crystal, space group, system, method, remark, result
In_P near the interface of pseudomorphic In₀.₅Ga₀.₅As on InP(001), -, "d = 5.2 Å from interface 1 into InP, NN: 4 In", r2SCAN meta-GGA, one site in one model; not converged with the cell's size; the same calculation in HSE06 missed its lab check, defect effective U parameter centered on charge state +1 0.28 eV
OH-terminated anatase TiO₂(001) (4.7 terminal OH nm⁻²), -, "C atom (bonded to H and 2 C; one of 3 alike) of intact adsorbed pyridine, adsorbed at a surface density of 0.78 × 10¹⁴ per cm²", r2SCAN ΔSCF on r2SCAN+rVV10 geometries, the real surface's full reconstruction is left out, "C 1s core-level binding energy (CLBE, from the surface's pre-adsorption vacuum level, aligned to one measured peak) 290.65 eV"
sapphire (Al₂O₃), -, "nearest-neighbor Zn_Al–Mg_Al pair, charge -1, spin 1/2, about C1 symmetry, nucleus: O with 3 Al at 1.82 to 1.92 Å and 1 Zn at 1.95 Å, 2.66 Å from the atom with the most spin", r2SCAN on HSE06 geometries, "HSE06, which gave the structure, may spread the hole too far; in a test radical the isotropic part was over 25% off the all-electron value", a_iso(¹⁷O) -6.50 MHz; ¹⁷O anisotropic HFCC A_aniso (A∥ = A_iso + 2A_aniso) -6.82 MHz
gaseous chloromethane (CH3Cl), -, "Cl atom (bonded to C), isolated, in vacuum", all-electron r2SCAN ΔSCF on r2SCAN+rVV10 geometries, -, ΔBE(Cl 2p3/2) vs. Cl bonded to H in HCl(g) -1.14 eV
clean GaAs(110) surface after uptake of 4.4 H atoms/nm², -, "removal of one surface atom as AsH3(g), cell area 1.35 nm²", RPBE//r2SCAN+rVV10, not checked against measurements; an upper bound, "minimum removal energy over the sites sampled, any ligands coming from the surface 1.38 eV"
wurtzite GaN, P6₃mc, "nearest-neighbor Fe_Ga–As_N pair, charge 0, spin 5/2, about C3v symmetry, nucleus: Ga with 4 N at 1.96 to 1.97 Å, 5.62 Å from the atom with the most spin", PBEsol on HSE06 geometries, -, ⁶⁹Ga quadrupole coupling constant 5.11 MHz; ∫(ρ↑ − ρ↓) dV over the atom's Voronoi cell 0.006 electrons
monoclinic HfO₂, -, "nearest-neighbor Lu_Hf–C_O pair, charge 0, spin 1/2, on the O site with 3 Hf at a mean 2.08 Å, about C1 symmetry, nucleus: O with 3 Hf at 2.05 to 2.09 Å, 2.76 Å from the atom with the most spin", HSE06 hybrid DFT, -, principal component of A(¹⁷O) with the smallest absolute value -7.93 MHz; ¹⁷O principal hyperfine coupling constant (middle by magnitude) -8.01 MHz; oxygen-17 hyperfine interaction tensor eigenvalue farthest from zero -21.6 MHz; core contribution to the ¹⁷O Fermi contact term 3.50 MHz
AlTi₂N, P6₃/mmc, "MAX phase, uniaxial tension along [21̄1̄0], all other stress components relaxed", RPBE, the same calculation in r2SCAN missed its lab check; in r2SCAN an instability sets in before the peak, ideal strength in tension (first peak of the true stress vs. strain curve) 30.4 GPa
wurtzite AlN, -, "nearest-neighbor Vac_Al–Zr_Al pair, charge 0, spin 1, about Cs symmetry, nucleus: N with 2 Al at 1.81 Å and 1 Zr at 1.95 Å, 3.31 Å from the atom with the most spin", r2SCAN on HSE06 geometries, in a test radical the isotropic part was over 25% off the all-electron value, a_iso(¹⁴N) 3.21 MHz; ¹⁴N dipolar HFCC A_dip (A∥ = A_iso + 2A_dip) 1.23 MHz
AlIr, Pm3̄m, "bound Ar–vacancy pair, with the vacancy on the Al site,, Ar coordination: 8 Ir + 6 Al", r2SCAN meta-GGA, "the real crystal is probably full of vacancies, unlike this ideal one", net Bader charge of argon -0.16 e; argon atomic volume V from Bader partitioning 12.9 Å3
Ni, Fm-3m, "in shear on (001) along [110], other stresses relaxed", DFT (PBEsol), this method missed its lab check; in PBEsol an instability sets in before the peak, ideal shear strength τ_max (first peak of true stress vs. strain) 19.1 GPa; normalized ideal shear strength τ_max/G 0.127
splitting of chemisorbed AlClI₃ into adsorbed AlI₃ and a chlorine adatom on Al-terminated NiAl(100), -, -, optB88-vdW//rev-vdW-DF2, the same calculation in rev-vdW-DF2 missed its lab check; an adsorbate has partly split, transition-state energy relative to the adsorbed reactant 0.19 eV
fifth transition state in the aqueous cleavage of the Si-N bond of Si(NHSiH3)(NH2)2-NHSiH3 (a cluster model of silicon nitride) by HF2⁻ with NH4⁺, -, "3 further explicit waters, etchant at 1 mol/L, its parts already together, associative path; at this point: H transfer", B3LYP-D4/C-PCM, -, interatomic distance r(Si-N) for the bond to the departing group 1.971 Å; magnitude of the imaginary frequency ν‡ 1012 1/cm
near-interface Si dangling bond with three O back-bonds at SiO₂/Si-strained Si₀.₇₅Ge₀.₂₅(110), -, "4.3 Å into the amorphous SiO2 from interface 2, total charge 0, reaction: Si-F + H2O → Si-OH + HF", r2SCAN meta-GGA, one path at one site in one model; not checked against measurements, "relative energy of the initial configuration (zero: neutral passivated defect alone + gaseous H₂O) 0.15 eV; energy of the transition state with respect to a lone neutral passivated site and a free H₂O molecule 1.44 eV; E_final − [E(isolated neutral passivated site) + E(H₂O, gas)] 0.69 eV"
non-crystalline Nb₂O₅, -, "reaction Nb-O + HBr → Nb-Br + H-O of one molecule with one Nb-O bond, at one typical 1.94 Å bond of the attacked NbO7 unit, leaving O shared by 2 Nb with a bond angle of 166°, product-state values", r2SCAN+rVV10, a learned potential made the glass; other bonds change too; the attacked bond doesn't fully break, attacked-Nb Bader charge 2.78 e; net Bader charge on the departing O -1.26 e; Bader charge q of the Br from the incoming molecule -0.46 e; net Bader charge on the transferring H 0.65 e
zinc blende BN, -, "Mg_B center, charge 0, spin 1/2, about C3v symmetry, nucleus: N with 3 B at 1.53 Å and 1 Mg at 1.87 Å, with the most spin", r2SCAN on HSE06 geometries, -, C_Q(¹⁴N) -0.42 MHz; ∫(ρ↑ − ρ↓) dV over the atom's Voronoi cell 0.307 electrons
HfZrO4, Cmmm, Ce on Zr's site, DD-RSH-CAM, not checked against measurements, "E_ZPL (hole capture, initial charge -1) 4.20 eV; lattice reorganization energy λ (h⁺ capture, initial q = -1) 1.36 eV; average phonon energy for hole capture in charge state -1 78 meV; Huang–Rhys factor (lower bound) for hole capture in the -1 charge state 17.3; classical barrier for nonradiative hole capture in charge state -1 1.48 eV; PL peak position for radiative hole capture by the -1 charge state 2.84 eV"
HfSiO₄, I4₁/amd, "nearest-neighbor Y_Hf–B_Si pair, charge -1, spin 1/2, about Cs symmetry, nucleus: Y with 8 O at 2.22 to 2.44 Å, part of the defect, 2.44 Å from the atom with the most spin", HSE06 hybrid DFT, -, ∫(ρ↑ − ρ↓) dV over the atom's Voronoi cell 0.011 electrons; PAW-sphere s spin population of the atom 0.002 electrons; p contribution to the site's PAW-sphere spin magnetisation 0.012 electrons; d-projected spin magnetization within the atom's PAW sphere 0.007 electrons; f-electron spin density integrated over the atomic PAW sphere 0.002 electrons
the reaction SiH3N(CH3)2* → N(CH3)2* + SiH3* on Si-terminated TaSi2(10-12) precovered with 3.9 N(CH3)2 per nm², -, 1.53 nm² cell, harmonic transition-state theory on rev-vdW-DF2, "this method missed its lab check on clean surfaces' barriers; an adsorbed state may be short-lived; it may split as it lands; the barrier may be far too high, as the path may not begin at the reactant's lowest pose; the layer rearranges into a higher form than its reference, and a lower one may exist; a lower path, on which other bonds change too, may exist; may be too fast, as any rise to the separated fragments isn't counted", log10(k_f/s⁻¹) at 200 °C -1.5; log10(k_f/s⁻¹) at 300 °C 0.5; log10(k_f/s⁻¹) at 400 °C 1.8
"post-reactive complex for Ti(CH₃)Cl₃ + Al(C₂H₅)₃ → Ti(C₂H₅)(CH₃)Cl₂ + Al(C₂H₅)₂Cl (ligand exchange, gas phase)", -, spin-zero state, ωB97M-V//ωB97X-D3(BJ), not checked against measurements, 298 K enthalpy referenced to the isolated reactants -96.7 kJ/mol
"adsorbed NH₂ on Ru(0001) bearing 1.3 preadsorbed 1,5-cyclooctadiene (cod) molecules per nm²", -, "1.59 nm² cell, cod: 1,5-cyclooctadiene", rev-vdW-DF2, this method missed its lab check on clean surfaces; the clean surface's cell may differ in width, shift in adsorption energy vs. the clean surface (positive if weaker) 0.14 eV
bare Ir(111) surface, -, "O atom (bonded to C; O-C 1.18 Å; one of 4 alike) of intact adsorbed dicobalt hexacarbonyl tert-butylacetylene, adsorbed at a surface density of 0.63 × 10¹⁴ per cm²", RPBE ΔSCF on r2SCAN+rVV10 geometries, "not checked against measurements; partly dissociated, with a bond stretched by over 18%; at best metastable, as a reacted form is lower", "ΔE_B(O 1s) + Φ(adsorbate-free surface), relative to gaseous Co2(CO)6(HC≡CtBu), O bonded to C -3.03 eV"
"HCl(ads) on (Co,Si)-terminated CoSi(100) with H preadsorbed at 15.4 nm⁻²", -, A = 1.17 nm², rev-vdW-DF2, -, r(Cl–H) within the adsorbate 1.32 Å
amorphous oxide of In and Ga in the atomic ratio 1:1, -, "O atom (neighbours Ga at 1.88 Å (which has 4 O), Ga at 1.93 Å (4 O), Ga at 1.95 Å (4 O); 2.36 Å from the defect) at an O vacancy holding one H (charge +1; as H on metal; the missing O was bonded to 2 In and 2 Ga; nearest metals Ga at 2.1 Å, In at 2.2 Å, Ga at 2.4 Å, In at 2.9 Å and In at 3.4 Å)", HSE06 on r2SCAN geometries, such values missed their lab check; a learned potential made the glass; the structure isn't a minimum in HSE06, NQCC C_Q for ¹⁷O 6.94 MHz; EFG asymmetry parameter η 0.24